DFT results

Task: estimate the r2SCAN + T-matrix and Boltzmann transport result for the Ag_C defect in 4H-SiC (4H polytype, C(h) site, q = +3, no phonon-carrier scattering, defect concentration 1×10²⁰ cm⁻³) (remark: this method missed its lab check on dopants that give free carriers; the defect's scattering is probably a little low).
Answer: mean inverse phonon lifetime at 2 THz from defect-induced force-constant changes alone 1.4 ns⁻¹, mean inverse phonon lifetime at 3 THz from defect-induced force-constant changes alone 79 ns⁻¹, mean inverse phonon lifetime at 4 THz from defect-induced force-constant changes alone 150 ns⁻¹, mean inverse phonon lifetime at 6 THz from defect-induced force-constant changes alone 31 ns⁻¹, mean inverse phonon lifetime at 8 THz from defect-induced force-constant changes alone 100 ns⁻¹ and mean inverse phonon lifetime at 12 THz from defect-induced force-constant changes alone 120 ns⁻¹

Q: What does r2SCAN meta-GGA give for the In_Ag–Zn_Ag defect pair in Ag in Fm-3m, #225 (3.01 Å pair in a 108-site cell, parent sites 2.90 Å apart, 4 host atoms common to both first shells)?
A: The closest Zn-Ag contact is 2.79 Å and the distance of the zinc atom from its nominal lattice position is 0.10 Å.

Task: estimate the r2SCAN+rVV10 result for the removal of one surface atom as SiH2(g) on initially clean Si(111)-(2×2) adatom–rest-atom surface after adsorption of 3.9 H atoms per nm² (1.53 nm² surface cell) (remark: not checked against measurements; an upper bound).
Answer: lowest removal energy found among the sites, with any ligands supplied by the surface 4.97 eV

Q: What does CCSD(T)//PBE0-D3(BJ) give for the gas-phase reaction Sc(N(CH3)2)3 → Sc(N(CH3)2)2(CH3N) + CH3 (remark: not checked against measurements)?
A: The reaction enthalpy Δ_rH at T = 298 K is 337.7 kJ mol⁻¹.

Q: What does HSE06 on r2SCAN+rVV10 geometries give for zinc blende Al0.75Sc0.25N doped with 2.08% Gd on the cation sites (zero pressure, one Al35Sc12GdN48 SQS) (remark: not checked against measurements)?
A: The relative energy (wurtzite phase = 0) is 111.7 meV per formula unit.

Task: estimate the r2SCAN+rVV10 result for regular Hf–O bond near the interface between amorphous In2O3 and amorphous HfO2 on top of it (2.0 Å into the amorphous HfO2 from interface 1, total charge 0, reaction: among the atoms of Hf-O + HF, a step that breaks O-H and forms O-H) (remark: one path at one site in one model; not checked against measurements).
Answer: energy of the final state relative to the initial state 0.51 eV

Q: What does HSE06 hybrid DFT give for a vacancy of Ga in zinc-blende GaAs in F-43m (charge -2, spin 1/2, about C3v symmetry, nucleus: Ga with 4 As at 2.45 to 2.46 Å, 4.73 Å from the atom with the most spin, mean of 3 alike) (remark: sensitive to the k-mesh)?
A: The Voronoi atomic spin population ρ is -0.001 electrons, the integrated s spin density inside the atomic PAW sphere is -0.001 electrons, the p-orbital spin population in the atom's PAW sphere is -0.002 electrons and the d-orbital spin population in the atom's PAW sphere is 0.001 electrons.

Task: estimate the r2SCAN on r2SCAN+rVV10 geometries result for an O atom (in F4HMoO; bonded to H and Mo, and to Hf of the surface) of the adsorbed product of the step O-MoF5* + H2O → O-MoF4(OH)* + HF (earlier: MoF6 binds at O-H and loses F as HF) on hydroxylated monoclinic HfO2(-111), with 2.3 terminal OH and 2.3 bridging OH per nm² (coverage 0.76 per nm²) (remark: the product may have lower forms).
Answer: ground-state Bader charge of O -1.19 e, Bader atomic charge q(O) in the core-hole final state, hole charge counted -0.94 e and core-hole-induced increase in the adsorbate's Bader electron count (overestimates CT) 0.31

Task: estimate the RPBE//r2SCAN+rVV10 result for the reaction AlH2* + F* + H2(g) → AlH3* + HF(g) at a top Al atom (originally bonded to 5 F) on five-coordinate site of α-AlF3(01-12) (1.92 nm² surface cell) (remark: not checked against measurements).
Answer: reaction energy of the ligand's uptake 1.86 eV

Task: estimate the PBE0-D3(BJ)//ωB97X-D3(BJ) result for H-atom loss on electron ionization of gaseous AlHI2 (products: AlI2⁺ + H + 2 e⁻) (remark: not checked against measurements).
Answer: thermodynamic energy threshold E_thr at 0 K 10.45 eV

Task: estimate the a mean-field microkinetic model on rev-vdW-DF2 (worse than guessing on published processes) result for molybdenum deposition on the (110) face of molybdenum via thermal ALD half-cycles of Mo(N(CH3)2)4 and CH3OH (doses: 10 Pa for 2 s then 100 Pa for 10 s, with 5 s purges) (remark: this model missed its lab check; the model has no sink for the precursor's carbon, so any that stays limits growth; saturation is unsure, as dense layers rebuild the surface; no growth of Mo, with solid C favoured; that may be false, as this functional puts deposition too far uphill; not yet steady).
Answer: net Mo gain per ALD cycle at a substrate temperature of 100 °C 0.00 atoms/nm² and net Mo gain per ALD cycle at a substrate temperature of 200 °C 0.00 atoms/nm²

Q: What does r2SCAN meta-GGA give for Mn at the Σ11 (113)[1-10] STGB of Rh (fcc) (occupying Rh lattice sites, 2.78 solutes per nm²)?
A: The smallest distance between an manganese atom and any rhodium atom is 2.50 Å, the net Bader charge of the Mn solute atom is 0.89 e, the grain boundary expansion relative to the clean boundary, measured along the boundary normal is 0.00 Å and the moment on the Mn solute atom is 3.64 μ_B.

Q: What does rev-vdW-DF2 give for the splitting of adsorbed SiH2Cl2 into adsorbed SiHCl2 and one hydrogen adatom on Si-terminated CoSi2(111) with silicon predeposited at an areal density of 16.1 atoms/nm² (surface cell area 1.12 nm²) (remark: this method missed its lab check on clean surfaces' barriers)?
A: The transition-state energy relative to the adsorbed reactant is 0.61 eV, the reverse barrier height, E_b,rev, from products at infinite separation on the surface is 1.43 eV and the TS energy vs. gas-phase reactant is 0.28 eV.

Q: What does ωB97X-D3(BJ) give for gaseous IrH2Cp?
A: The molecular dipole moment is 3.31 D.

Task: estimate the r2SCAN-D4//ωB97X-D3(BJ) result for the gas-phase abstraction pathway from Zn(CH3)2 + CH3 to Zn(CH2)(CH3) + CH4 (remark: the same calculation in ωB97M-V missed its lab check on activation energies).
Answer: enthalpy of activation at 298 K (doublet pathway, from separated reactants) 36.7 kJ mol⁻¹

Task: estimate the ωB97M-V/SMD//B3LYP-D4 result for the third transition state in the aqueous cleavage of the Si-O bond of Si(OH)2F-OSiH3 (a cluster model of SiO2) by water (3 further explicit waters, in pure water, associative path; at this point: H transfer).
Answer: Wiberg bond index (WBI) for the Si-O bond to the departing group 0.44, IAO charge on the central Si atom 1.92 e and IAO partial charge of the leaving oxygen atom -0.92 e

Task: estimate the r2SCAN meta-GGA result for CsCu4S3 in P4/mmm (r2SCAN structure).
Answer: ballistic conductance per unit area across the (001) plane 0.0638 ×10¹⁵ S/m², ballistic conductance per unit area across the (100) plane 0.306 ×10¹⁵ S/m², ballistic conductance per unit area across the (110) plane 0.292 ×10¹⁵ S/m², ballistic conductance per unit area across the (101) plane 0.287 ×10¹⁵ S/m² and ballistic conductance per unit area across the (111) plane 0.282 ×10¹⁵ S/m²

Task: estimate the r2SCAN+rVV10//rev-vdW-DF2 result for CH3Cl on tetragonal WSi2(112) with Si termination (remark: the same calculation in rev-vdW-DF2 missed its lab check on binding energies).
Answer: harmonic Gibbs free energy of adsorption at 10 Pa and 200 °C 0.60 eV, harmonic Gibbs free energy of adsorption at 10 Pa and 300 °C 0.80 eV and harmonic Gibbs free energy of adsorption at 10 Pa and 400 °C 1.00 eV

Q: What does CCSD(T)//ωB97X-D3(BJ) give for the gas-phase dissociation GaFI2 → GaI2 + F (remark: not checked against measurements)?
A: The bond dissociation energy D_0 is 5.14 eV.

Task: estimate the harmonic transition-state theory on rev-vdW-DF2 result for *HCHO → *HCO + *H on Al3Ta(110) (Al-terminated) (remark: this method missed its lab check on barriers; a lower minimum than the products' lies just after the saddle).
Answer: log10 of the reverse rate constant in s⁻¹ at 300 °C, per site at unit coverages 11.9

Q: What does r2SCAN+rVV10 give for the reaction HfCl4 → HfCl3* + Cl* at a full inhibitor layer of trichloro(propyl)silane (bound by Si(nPr)Cl3 → SiC3H7* + 3 Cl*; 1.3 per nm²), less one molecule per cell, on bare (110) face of tungsten (1.48 nm² supercell)?
A: The Hf–Cl distance between the reacting atoms in the transition state is 2.71 Å, the Hf–W distance between the reacting atoms in the transition state is 2.86 Å and the Cl–W distance between the reacting atoms in the transition state is 2.59 Å.

Task: estimate the r2SCAN-D4//PBE0-D3(BJ) result for the gas-phase reaction BCl3(C2H4) → BCl3 + C2H4 (remark: this method missed its lab check; a ligand is only loosely held).
Answer: ΔH_diss(298 K) of the bond 6.6 kJ mol⁻¹

Q: What does PBEsol ΔSCF on r2SCAN+rVV10 geometries give for a surface O atom (bonded to 3 Ir, and to Sn of the adsorbate; level with the adsorbate-free surface's top heavy atom) beside intact adsorbed Sn(NMe2)4 on p(2×2)-O/Ir(111) (0.25 ML, fcc hollow) (surface coverage 0.98 nm⁻²) (remark: its lab check passed, but had no case like this; partly dissociated, with a bond stretched by over 18%)?
A: The O 1s core-level binding energy relative to E_F (calibrated against one experimental peak) is 530.75 eV.

Task: estimate the r2SCAN molecular dynamics result for the recoil ejection of Ge from the surface of bare Si0.5Ge0.5(100)-p(2×2) with asymmetric dimers (kick along the outward normal to the Ge atom, which has 1 Ge-Ge and 2 Ge-Si bonds to the surface and lies 0.01 Å below the highest atom, 1.22 nm² cell at 0 K, one trajectory after a recoil of 7.778 eV).
Answer: atomic-sphere-projected spin magnetic moment of the germanium at 130.33 fs into the trajectory 0.66 μ_B and atomic-sphere-projected spin magnetic moment of the germanium at 170.08 fs into the trajectory 0.71 μ_B

Task: estimate the TASK on r2SCAN+rVV10 geometries result for a shorted metal-ferroelectric-metal structure of Pca2_1 Hf0.5Zr0.5O2(111) with Ru(0001) as top and bottom electrodes (6-cation-layer ordered-alloy film, hcp Ru coherently strained to it, single domain, abrupt interfaces, cubic fluorite as the polarization reference, 1/2 O added at the top contact per cation of the outermost layer, polarized upward) (remark: the same calculation in HSE06 missed its lab check).
Answer: electron barrier Φ_e at the interface with negative bound polarization charge 2.27 eV, Φ_n (P pointing toward the interface) 2.88 eV, hole Schottky barrier height with polarization pointing away from the interface 3.07 eV and Schottky barrier for holes Φ_Bp (P toward the contact) 2.46 eV

Q: What does HSE06 on r2SCAN geometries give for an O atom (bonded to 2 Ga and 2 Zn; 2.49 Å from the defect) at an O vacancy holding one H (charge +1; as H on metal; the missing O was bonded to 2 Ga and 2 Zn; nearest metals Ga at 1.8 Å, Ga at 2.3 Å, Zn at 2.3 Å, Zn at 2.5 Å and Zn at 3.2 Å) in non-crystalline In–Ga–Zn oxide with [In]:[Ga]:[Zn] = 1:3:6 (remark: such values missed their lab check; a learned potential made the glass)?
A: The C_Q(¹⁷O) is -2.76 MHz.

Task: estimate the r2SCAN meta-GGA result for an O atom (bonded to 2 In and 1 Ga; 2.97 Å from the defect) at interstitial H (charge -1; as H on metal; nearest metals In at 1.9 Å, In at 2.3 Å, In at 2.9 Å, Ga at 3.1 Å and Ga at 3.4 Å) in non-crystalline In–Ga–Zn oxide with [In]:[Ga]:[Zn] = 10:1:1 (remark: not checked against measurements; a learned potential made the glass; usually not the lowest form at this charge; without the cell's charged background, about 0.2 eV higher per unit of positive charge; with the core hole its sign may differ).
Answer: initial-state O 1s core-level shift (CLS) from the mean O binding energy in the defect-free film 0.80 eV and change in the atom's initial-state O 1s binding energy on introducing the defect -0.06 eV

Q: What does r2SCAN meta-GGA give for a Zn atom (bonded to 4 O at 1.95 to 2.03 Å) in non-crystalline In–Ga–Zn oxide with [In]:[Ga]:[Zn] = 4:1:1 (quenched sample no. 2, free of defects) (remark: such values missed their lab check; a learned potential made the glass)?
A: The zinc-67 quadrupolar coupling C_Q is -16.2 MHz and the quadrupolar asymmetry parameter η_Q is 0.43.

Q: What does r2SCAN ΔSCF on HSE06 geometries give for a Si atom (bonded to 4 O at 1.59 to 1.63 Å; 2.9 Å from the defect's centre; 1.6 Å into the amorphous SiO2 from the interface) at an O vacancy (charge +2; 0.7 Å into the amorphous SiO2 from the interface) in a stack of orthorhombic Hf0.5Zr0.5O2(100) film on an amorphous SiO2 substrate (remark: atoms' shifts narrowly missed their lab check; one small model of the interface; the alloy is an ordered stand-in; atoms move off their sites; the frozen core made Si's shifts 12% too large in test molecules)?
A: The core-level shift (CLS) of Si 2p from its mean binding energy inside the pristine (defect-free) amorphous SiO2 is -0.31 eV.

Task: estimate the harmonic transition-state theory on optB88-vdW//rev-vdW-DF2 result for bond scission in CCHCHCHC* to give CHCHCHC* and C* on the C49-TiSi2(021) slab terminated by Si atoms (bulk cell with a < c < b) (remark: the same calculation in rev-vdW-DF2 missed its lab check on barriers).
Answer: log10(k_f/s⁻¹) at 200 °C 3.0, log10(k_f/s⁻¹) at 300 °C 4.7, log10(k_f/s⁻¹) at 400 °C 6.0 and log10 of the reverse rate constant in s⁻¹ at 300 °C, per site at unit coverages 2.6

Task: estimate the r2SCAN meta-GGA result for Ta in Im-3m (in tension along [100], other stresses relaxed).
Answer: true stress at 15% elongation 13.5 GPa, true stress at 16.4% elongation 13.8 GPa, true stress at 17.5% elongation 13.6 GPa, true stress at 18.1% elongation 13.2 GPa, true stress at 18.8% elongation 12.8 GPa and true stress at 20% elongation 12.1 GPa

Q: What does PBEsol ΔSCF on HSE06 geometries give for a Ga atom (bonded to 3 N at 1.86 to 1.87 Å; 2.4 Å from the defect's centre; 1.7 Å into the GaN from the interface at the N face (000-1) of GaN) at an N vacancy (charge +3; 0.9 Å into the GaN from the interface at the N face (000-1) of GaN) in a stack of fully strained Al0.25Ga0.75N epilayer on GaN(0001) (remark: atoms' shifts narrowly missed their lab check; one small model of the interface; the alloy is an ordered stand-in; a final state kept from drawing electrons into an empty level)?
A: The Ga 2p XPS peak shift towards higher binding energy from the mean peak position inside defect-free GaN is 1.67 eV, the Ga 2p core-level shift in the initial-state approximation, relative to the average for atoms inside the GaN in the absence of the defect is 1.83 eV and the final-state contribution to the Ga 2p binding-energy shift relative to the mean line inside defect-free GaN is -0.16 eV.